Compound & System & Functional & Remark & Result \\
\hline
N occupying the oxygen site in a-InGaZnO4 & oxygen site, original nearest neighbors: Ga 1.91 Å, In 2.14 Å, In 2.26 Å, In 2.33 Å & HSE06 (relaxed in HSE06) & a learned potential made the glass; not checked against measurements, and a related check on crystals missed; one site in one model & effective correlation energy U 0.44 eV \\
O2 as a molecular interstitial in an amorphous oxide with cation composition In:Ga = 2:1 & site bordering a void, geometry at charge 0: spin-triplet O2, both O atoms without metal bonds & HISS & a learned potential made the glass; not checked against measurements, and a related check on crystals missed; one site in one model; includes a lasting rearrangement of the glass & effective correlation energy U 0.00 eV \\
near-interface oxygen vacancy at the Al2O3/In0.5Ga0.5As(001) interface with cation termination & 5.8 Å into the amorphous Al2O3 from interface 2, the lower cation-terminated (001) face of In0.5Ga0.5As against Al2O3, at a site bonded to 3 Al & DFT-r2SCAN & one site in one model; a nearby site is lower; a lower state of another sort isn't counted; not converged with the cell's size; a lower structure may be missing; the same calculation in HSE06 missed its lab check & effective correlation energy U (charge +1) 0.25 eV \\
interfacial Ge dangling bond (Si₂Ge back-bonds) at SiO2 on unstrained Si0.75Ge0.25(001) & 1.4 angstroms inside the Si0.75Ge0.25 from interface 1 & DFT-r2SCAN & one site in one model; the same calculation in HSE06 failed its lab check on Si and SiC & effective correlation energy U (charge 0) 0.65 eV \\
near-interface C dangling bond with three Si back-bonds at SiO2 on both polar faces of 4H-SiC, in model 2 & 1.0 Å deep in 4H-SiC, interface 2, C-face (000-1) 4H-SiC/SiO2 & DFT-HSE06 & one site in one model; this method failed its lab check & effective correlation energy U (charge 0) 1.85 eV \\
Si DB with N_2O backbonding near the Si4O5N2/Si(001) interface & 4.1 Å into the a-Si4O5N2 from interface 1 & TASK & one site in one model; the same calculation in HSE06 missed its lab check & effective correlation energy U (charge 0) 1.74 eV \\
self-trapped holes (a peroxide at charge +2) in amorphous In-Ga-Zn oxide (In:Ga:Zn = 3:2:1) & on atoms within a few Å of an O site at the top of the valence band, originally bonded to Zn at 1.90 Å, Ga at 1.90 Å, Zn at 1.97 Å, In at 2.18 Å & HISS & a learned potential made the glass; not checked against measurements, and a related check on crystals missed; a single hole may be bound too weakly; one site in one model; includes a lasting rearrangement of the glass & effective correlation energy U -0.26 eV \\
oxygen interstitial defect in amorphous In-Ga-Zn oxide of metal composition In:Ga:Zn = 5:1:3 & site where the defect of charge 0 relaxes into a peroxide species, one O with Ga and In neighbors at 1.87 and 2.20 Å, its partner with Zn neighbors at 1.98 and 2.07 Å & DFT-r2SCAN & a learned potential made the glass; not checked against measurements, and a related check on crystals missed; a single hole may be bound too weakly; one site in one model & effective correlation energy U 0.02 eV \\
O vacancy near the interface between monoclinic ZrO2(001) and amorphous SiO2, ZrO2 on top & 5.9 Å into monoclinic ZrO2 from interface 1, site bonded to 3 Zr & DFT-HSE06 & one site in one model; this method missed its lab check & effective correlation energy U (charge +1) 0.49 eV; effective correlation energy U (charge 0) 0.98 eV; effective correlation energy U (charge -1) 0.22 eV \\
oxygen interstitial defect in amorphous In-Ga-Zn oxide of metal composition In:Ga:Zn = 2:1:3 & at a site where it rests at charge 0 as a peroxide ion, with O bonded to Zn at 2.14 Å, In at 2.27 Å, In at 2.34 Å, and O bonded to Zn at 2.06 Å, Zn at 2.07 Å, Ga at 2.23 Å & DD-PBE0 & a learned potential made the glass; not checked against measurements, and a related check on crystals missed; a single hole may be bound too weakly; one site in one model; includes a lasting rearrangement of the glass & effective correlation energy U -1.04 eV \\
O vacancy near the interface, SiO2 on Si3N4 & interface 2, depth 1.4 Å into a-SiO2, 2 silicon neighbors & HISS & one site in one model; the defect moves or rebonds away from this site; the same calculation in HSE06 missed its lab check & effective correlation energy U (charge +1) -0.54 eV \\
oxygen interstitial defect in amorphous In-Ga-Zn oxide of metal composition In:Ga:Zn = 2:1:1 & site relaxing to a peroxide at q = 0, d(O–Ga) = 2.01 Å and d(O–In) = 2.18 Å on the first O, d(O–In) = 2.20, 2.21, 2.60 Å on the second & HISS & a learned potential made the glass; not checked against measurements, and a related check on crystals missed; a single hole may be bound too weakly; one site in one model & effective correlation energy U -0.20 eV \\
interstitial hydrogen near the interface of a HfO2/SiO2 stack on Si0.75Ge0.25(001) strained to the Si lattice & in Si0.75Ge0.25, 6.6 Å from the lower Si0.75Ge0.25(001)/SiO2 interface (no. 4), bonded to 2 Si for q = +1 and 1 Si for q = -1 & DFT-r2SCAN & one site in one model; the same calculation in HSE06 missed its lab check & effective correlation energy U (charge 0) -0.25 eV \\
interstitial O in amorphous Ga-Zn oxide (Ga:Zn = 5:1) & at a site where it rests at charge 0 as a peroxide ion, with O bonded to Ga at 1.90 Å, and O bonded to Ga at 1.92 Å, Ga at 2.01 Å & HSE06 (relaxed in HSE06) & a learned potential made the glass; not checked against measurements, and a related check on crystals missed; one site in one model & effective correlation energy U -0.72 eV \\
self-trapped holes (peroxide, charge state +2) in amorphous In-Ga-O (In:Ga = 3:1) & on atoms within a few angstroms of one oxygen site at the valence band top, originally bonded to gallium at 1.81 Å and indium at 2.08 and 2.09 Å & DFT-HSE06 & a learned potential made the glass; not checked against measurements, and a related check on crystals missed; a single hole may be bound too weakly; one site in one model & effective correlation energy U -0.70 eV \\
O2 as a molecular interstitial in an amorphous oxide with cation composition In:Zn = 5:1 & site bordering a void, geometry at charge 0: spin-triplet O2, both O atoms without metal bonds & HISS & a learned potential made the glass; not checked against measurements, and a related check on crystals missed; one site in one model; includes a lasting rearrangement of the glass & effective correlation energy U 0.02 eV \\
N on O's site in amorphous In-Ga oxide (In:Ga = 1:1) & at an O site originally bonded to Ga at 1.90 Å, Ga at 1.92 Å, In at 2.24 Å & HSE06 (relaxed in HSE06) & a learned potential made the glass; not checked against measurements, and a related check on crystals missed; one site in one model; may include the glass's own relaxation; includes a lasting rearrangement of the glass & effective correlation energy U -0.39 eV \\
interstitial O2 molecule in amorphous In-Ga-Zn oxide (In:Ga:Zn = 10:1:1) & at a site beside a void where it rests at charge 0 as a triplet O2 molecule, with O bonded to In at 2.54 Å, and O bonded to Zn at 2.39 Å & DFT-r2SCAN & a learned potential made the glass; not checked against measurements, and a related check on crystals missed; one site in one model & effective correlation energy U 0.53 eV \\
SiO2 on (110) silicon & Si dangling bond (backed by three Si, a centre of the Pb family) near the interface, at a depth of 1.0 Å in the Si from interface 1 & DFT-r2SCAN & one site in one model; the same calculation in HSE06 failed its lab check & effective correlation energy U (charge 0) 0.79 eV \\
N on O's site in amorphous In-Ga oxide (In:Ga = 1:5) & at an O site originally bonded to Ga at 1.83 Å, Ga at 1.95 Å, Ga at 1.95 Å & DFT-r2SCAN & a learned potential made the glass; not checked against measurements, and a related check on crystals missed; a single hole may be bound too weakly; one site in one model & effective correlation energy U 0.70 eV \\
N_O defect in a-Ga-Zn-O (Ga/Zn = 1/5) & O site, originally CN = 4 with r(O–Zn) = 1.85, 1.94, 2.02, 2.44 Å & HISS & a learned potential made the glass; not checked against measurements, and a related check on crystals missed; a single hole may be bound too weakly; one site in one model; includes a lasting rearrangement of the glass & effective correlation energy U 0.27 eV \\
a Ga vacancy near the interface of Al2O3 on GaN(0001) & 0.8 Å into the GaN from interface 1, the Ga face, (0001), of GaN against Al2O3, at a site bonded to 3 N + 1 O & TASK & one site in one model; includes a wider rearrangement of the stack; not converged with the cell's size; the same calculation in HSE06 missed its lab check & effective correlation energy U (charge -2) 0.22 eV \\
interstitial O in amorphous In-Zn oxide (In:Zn = 1:5) & at a site where it rests at charge 0 as a peroxide ion, with O bonded to Zn at 1.99 Å, Zn at 2.01 Å, Zn at 2.30 Å, and O bonded to Zn at 1.96 Å, Zn at 2.05 Å & DFT-r2SCAN & a learned potential made the glass; not checked against measurements, and a related check on crystals missed; a single hole may be bound too weakly; one site in one model; in a larger cell the conduction band may take its electrons & effective correlation energy U -0.25 eV \\
hydrogen interstitial near the heterointerface of an amorphous HfO2 film on amorphous SiO2 & within amorphous SiO2, 4.0 Å off interface 2, attached to 1 O in charge state q = +1, to 1 Si in charge state q = -1 & TASK & one site in one model; includes a wider rearrangement of the stack; its depth differs with its charge; the same calculation in HSE06 missed its lab check & effective correlation energy U (charge 0) -1.43 eV \\
amorphous Ga2O3 containing one interstitial O2 molecule & site bordering a void, geometry at charge 0: spin-triplet O2, both O atoms without metal bonds & DFT-HSE06 & a learned potential made the glass; not checked against measurements, and a related check on crystals missed; one site in one model & effective correlation energy U 0.37 eV \\
oxygen interstitial defect in amorphous In-Ga-Zn oxide of metal composition In:Ga:Zn = 1:1:4 & at a site where it rests at charge 0 as a peroxide ion, with O bonded to Zn at 1.94 Å, Zn at 1.94 Å, In at 2.54 Å, and O bonded to In at 2.12 Å, Zn at 2.21 Å & HISS & a learned potential made the glass; not checked against measurements, and a related check on crystals missed; a single hole may be bound too weakly; one site in one model; a lower form of another sort isn't counted & effective correlation energy U -0.84 eV \\
O-site N dopant in amorphous InGaZnO (In/Ga/Zn = 5/1/6) & 3-fold O site, pre-defect bonds to In of 2.14/2.20/2.21 Å & DFT-HSE06 & a learned potential made the glass; not checked against measurements, and a related check on crystals missed; a single hole may be bound too weakly; one site in one model & effective correlation energy U -0.61 eV \\
interstitial O near the interface of amorphous Al2O3 on bixbyite In2O3(001) & 1.9 Å into the amorphous Al2O3 from interface 2, bonded to 2 Al + 1 In at charge +2, bonded to 4 Al at charge -2 & HISS & one site in one model; the defect moves or rebonds away from this site; its depth differs with its charge; a lower state of another sort isn't counted; the same calculation in HSE06 missed its lab check & effective correlation energy U (charge +1) 0.72 eV \\
a Si dangling bond (backed by three Si) near the interface of HfO2/nitrided SiO2 on Si(001) & 0.5 Å into the Si from interface 4, the lower (001) face of Si against SiO2 & HISS & one site in one model; the same calculation in HSE06 failed its lab check & effective correlation energy U (charge 0) 1.16 eV \\
interstitial O near the interface of amorphous HfO2 on amorphous InGaZn4O7 & 3.1 Å into the amorphous InGaZn4O7 from interface 1, bonded to 1 Ga + 1 In + 2 Zn at charge 0, bonded to 1 Ga + 1 In + 2 Zn at charge -2 & TASK & one site in one model; includes a wider rearrangement of the stack; the same calculation in HSE06 missed its lab check & effective correlation energy U (charge -1) -0.14 eV \\
nitrogen vacancy (V_N) in the vicinity of the Al2O3/Al0.25Ga0.75N(0001) interface & Al0.25Ga0.75N side of interface 1, 1.5 Å in, Ga face (0001) against Al2O3, bonded to 1 Al + 3 Ga & HISS & one site in one model; the same calculation in HSE06 missed its lab check & effective correlation energy U (charge -1) 1.01 eV; effective correlation energy U (charge -2) 0.01 eV \\
peroxide defect formed by hole self-trapping (charge state +2) in amorphous In-Ga-Zn-O (In:Ga:Zn = 3:1:1) & on atoms within a few Å of an O site at the top of the valence band, originally bonded to Zn at 1.98 Å, Ga at 2.01 Å, In at 2.14 Å, In at 2.27 Å & DD-PBE0 & a learned potential made the glass; not checked against measurements, and a related check on crystals missed; a single hole may be bound too weakly; one site in one model & effective correlation energy U -0.93 eV \\